compound	system	functional	remark	result
initially bare Mo(110), after adsorbing 14.3 N per nm²	0.84 nm² cell	r2SCAN+rVV10	a rebuilt layer, which a real surface needn't reach; from a provisional projection	initial-state average ICOHP of the back bonds to Mo left unbroken, for surface Mo that gains 1 added N neighbours -2.03 eV; avg. ICOHP (Mo–Mo back bonds, intact), after modification, surface Mo bound to 1 added N -1.85 eV
initially bare α-MoO3(010), after adsorbing 7.0 HF per nm²	1.29 nm² cell	r2SCAN+rVV10	a rebuilt layer, which a real surface needn't reach; from a provisional projection; the slab may be too thin	baseline mean ICOHP per surviving O–Mo back bond, prior to modification, surface O that goes on to bond 1 added H -5.20 eV; final-state average ICOHP of the unbroken back bonds to Mo of surface O atoms having 1 added H neighbors -5.36 eV